Calculated properties

amorphous InGaZnO4 of low density (4.75 g/cm³), Zn atom (bonded to 4 O; 3.47 Å from the defect) at an O vacancy holding two H (charge 0; as two H on metals; the missing O was bonded to 2 In, 1 Ga and 1 Zn; nearest metals Zn at 2.0 Å, Ga at 2.4 Å, In at 2.5 Å, In at 2.5 Å and Ga at 3.3 Å) | LAK on r²SCAN geometries (remark: such values missed their lab check; a learned potential made the glass) | quadrupole coupling C_Q of ⁶⁷Zn -18.3 MHz
In-Ga-Zn oxide (amorphous, 1:3:6 metal atomic ratio), Zn atom (bonded to 4 O; 4.00 Å from the defect) at interstitial H (charge +1; as a hydroxyl; nearest metals Zn at 2.4 Å, Zn at 2.5 Å, Zn at 2.5 Å, Zn at 2.6 Å and Ga at 2.8 Å) | LAK on r²SCAN geometries (remark: such values missed their lab check; a learned potential made the glass) | quadrupole coupling C_Q of ⁶⁷Zn 37.3 MHz
In-Ga-Zn oxide (amorphous, 1:1:2 metal atomic ratio), Zn atom (bonded to 4 O at 1.94 to 2.09 Å), defect-free, melt-quenched sample 2 | r²SCAN with semicore states (remark: such values missed their lab check; a learned potential made the glass) | quadrupole coupling C_Q of ⁶⁷Zn 31.9 MHz
a-InZnO (In:Zn = 1:2), Zn atom (bonded to 4 O; 3.66 Å from the defect) at an O vacancy holding one H (charge +1; as H on metal; the missing O was bonded to 1 In and 2 Zn; nearest metals Zn at 1.9 Å, In at 2.0 Å, Zn at 2.0 Å, In at 3.2 Å and Zn at 3.3 Å) | r2SCAN (remark: such values missed their lab check; a learned potential made the glass) | quadrupole coupling C_Q of ⁶⁷Zn 30.8 MHz | field-gradient asymmetry η 0.74
In-Ga-Zn oxide (amorphous, 5:1:3 metal atomic ratio), Zn atom (bonded to 4 O at 1.92 to 2.10 Å), defect-free, melt-quenched sample 2 | r2SCAN (remark: such values missed their lab check; a learned potential made the glass) | quadrupole coupling C_Q of ⁶⁷Zn 24.6 MHz | field-gradient asymmetry η 0.74
amorphous In-Zn oxide (In:Zn = 1:3), Zn atom (bonded to 5 O; 2.63 Å from the defect) at interstitial H (charge -1; as H on metal; nearest metals Zn at 1.6 Å, Zn at 1.8 Å, In at 2.2 Å, Zn at 2.6 Å and Zn at 3.4 Å) | HSE06 on r²SCAN geometries (remark: such values missed their lab check; a learned potential made the glass; usually not the lowest form at this charge; includes a lasting rearrangement of the glass) | quadrupole coupling C_Q of ⁶⁷Zn 19.0 MHz
In-Ga-Zn oxide (amorphous, 5:1:6 metal atomic ratio), Zn atom (neighbours O at 1.94, 1.97, 1.97 and 2.10 Å; nearest metal In at 3.05 Å; 2.45 Å from the defect) at interstitial H (charge +1; as a hydroxyl; nearest metals Zn at 2.3 Å, Zn at 2.5 Å, In at 2.5 Å, In at 2.7 Å and In at 2.9 Å) | r2SCAN (remark: such values missed their lab check; a learned potential made the glass) | quadrupole coupling C_Q of ⁶⁷Zn 23.5 MHz | field-gradient asymmetry η 0.64
In-Ga-Zn oxide (amorphous, 1:2:1 metal atomic ratio), Zn atom (neighbours O at 1.94, 1.97, 2.15 and 2.43 Å; H at 1.66 Å; nearest metal Zn at 2.97 Å; 1.66 Å from the defect) at an O vacancy holding one H (charge -1; as H on metal; the missing O was bonded to 1 In, 1 Ga and 1 Zn; nearest metals In at 2.0 Å, Zn at 2.1 Å, Ga at 2.6 Å, Ga at 3.2 Å and Zn at 3.5 Å) | HSE06 on r²SCAN geometries (remark: such values missed their lab check; a learned potential made the glass; metals trap two of the electrons, and in HSE06 such forms are almost never as stable as charge +1; includes a lasting rearrangement of the glass) | quadrupole coupling C_Q of ⁶⁷Zn 17.7 MHz | field-gradient asymmetry η 0.76
amorphous Ga-Zn oxide (Ga:Zn = 1:1), Zn atom (bonded to 4 O; 3.55 Å from the defect) at an O vacancy holding one H (charge -1; as H on metal; the missing O was bonded to 3 Ga; nearest metals Ga at 1.8 Å, Ga at 1.9 Å, Ga at 2.3 Å, Zn at 3.1 Å and Zn at 3.2 Å) | r2SCAN (remark: such values missed their lab check; a learned potential made the glass; metals trap two of the electrons, and in HSE06 such forms are almost never as stable as charge +1) | quadrupole coupling C_Q of ⁶⁷Zn 17.3 MHz | field-gradient asymmetry η 0.60
a-InZnO (In:Zn = 1:5), Zn atom (bonded to 4 O; 3.60 Å from the defect) at an O vacancy holding one H (charge -1; as H on metal; the missing O was bonded to 4 Zn; nearest metals Zn at 1.8 Å, Zn at 1.9 Å, Zn at 2.2 Å, Zn at 2.8 Å and Zn at 3.4 Å) | r2SCAN (remark: such values missed their lab check; a learned potential made the glass; it may ionize in a larger cell; metals trap two of the electrons, and in HSE06 such forms are almost never as stable as charge +1) | quadrupole coupling C_Q of ⁶⁷Zn 21.5 MHz | field-gradient asymmetry η 0.65
a-InZnO (In:Zn = 1:1), Zn atom (bonded to 4 O at 1.90 to 2.27 Å), defect-free, melt-quenched sample 1 | HSE06 on r²SCAN geometries (remark: such values missed their lab check; a learned potential made the glass) | quadrupole coupling C_Q of ⁶⁷Zn 33.8 MHz
In-Ga-Zn oxide (amorphous, 1:1:4 metal atomic ratio), Zn atom (bonded to 4 O and 1 H; to 5 O without the defect; 1.78 Å from the defect) at interstitial H (charge -1; as H on metal; nearest metals Zn at 1.6 Å, Zn at 1.8 Å, In at 2.9 Å, Zn at 3.0 Å and In at 3.3 Å) | HSE06 on r²SCAN geometries (remark: such values missed their lab check; a learned potential made the glass; usually not the lowest form at this charge; the sign means little, as η is near 1) | quadrupole coupling C_Q of ⁶⁷Zn -17.1 MHz